zinc-blende GaSb [F-43m]
functional: DFT-r2SCAN
lattice parameter a: 6.133 Å
calculated density: 5.513 g cm⁻³
average nearest-neighbor distance ⟨d$_{NN}$⟩: 2.656 Å
shortest Ga nearest-neighbour distance: 2.656 Å
largest Ga–ligand distance in the first coordination shell: 2.656 Å
measured: a = 6.096 Å (zincblende, 298 K), density = 5.61 g/cm³ (300 K)